DFT results

Q: What does RPBE//r2SCAN+rVV10 give for the reaction O-H* + O-VCl3* → (O)2VCl2* + HCl (later ligand exchange; following O-H* + VCl4 → O-VCl3* + HCl; the grafted V is bonded to one O and one OH of the surface) on OH-terminated amorphous SiO₂ (4.1 OH/nm²) (1.45 nm² simulation cell) (remark: r2SCAN+rVV10 missed its lab check on barriers; one patch of a glass that a learned potential made)?
A: The forward reaction barrier, Ea,fwd is 0.81 eV and the reverse reaction barrier relative to the adsorbed product state is 0.52 eV.